{"compound": "Ba2Rh2Zn", "space_group": "Immm", "method": "DFT-r2SCAN", "electric field gradient (EFG) Vzz at zinc nuclei [×10²¹ V/m²]": 9.16, "zinc electric field gradient (EFG) asymmetry parameter": 0.69, "abs(CQ) for Zn [MHz]": 27.0, "highest NQR transition frequency for Zn [MHz]": 7.52}
{"compound": "tetragonal Ag2BaF2S2Sr", "space_group": "P4mm, #99", "method": "DFT-r2SCAN", "4d orbital population per Ag atom (occupied states)": 9.9, "centre of gravity of the occupied Ag 4d states with respect to the top of the valence band [eV]": -3.43, "5p orbital population per Ba atom (occupied states)": 6.0, "centre of gravity of the occupied Ba 5p states with respect to the top of the valence band [eV]": -12.10, "3p orbital population per S atom (occupied states)": 5.2, "centre of gravity of the occupied S 3p states with respect to the top of the valence band [eV]": -2.20}
{"compound": "Sc4Ir3Pt", "space_group": "R-3m", "method": "DFT-r2SCAN", "C_abs/V of a small sphere in water (400–700 nm) [μm²/μm³]": 24, "C_abs/V of a small sphere in water (700–1350 nm) [μm²/μm³]": 5.2}
{"compound": "orthorhombic Co3FeZn2", "space_group": "Cmmm, #65", "method": "DFT-r2SCAN", "maximum local spin magnetic moment μ_spin within a sphere [μ_B]": 2.98}
{"compound": "Dy5Bi3", "space_group": "Pnma", "method": "r2SCAN+rVV10", "mean atoms-in-molecules (AIM) basin volume for Dy [Å³]": 21.6, "mean atoms-in-molecules (AIM) basin volume for Bi [Å³]": 40.6}
{"compound": "Y(OH)2Br", "space_group": "P21/m", "method": "r2SCAN+SOC", "spin-splitting energy ΔE (VB) [meV]": 0.00, "valence-band spin-splitting coefficient α [eV Å]": 0.00, "spin splitting of the conduction band [meV]": 0.00, "spin-splitting coefficient αCB [eV Å]": 0.00}
{"compound": "monoclinic Cu2O10P3", "space_group": "P2_1/m, #11", "method": "DFT-r2SCAN", "density of states at the Fermi level [per eV per atom]": 0.14}
{"compound": "rhombohedral CCrGaMn", "space_group": "R3m, #160", "method": "DFT-r2SCAN", "mean atoms-in-molecules (AIM) basin volume for Cr [Å³]": 9.8, "mean atoms-in-molecules (AIM) basin volume for Mn [Å³]": 10.0, "mean atoms-in-molecules (AIM) basin volume for Ga [Å³]": 16.2, "mean atoms-in-molecules (AIM) basin volume for C [Å³]": 9.6}